Calculated properties

Compound	Symmetry	Method	C44 [GPa]	C55 [GPa]	C66 [GPa]
orthorhombic ordered MgSe0.8S0.2	Immm	DFT-r2SCAN	50.3	45.0	50.5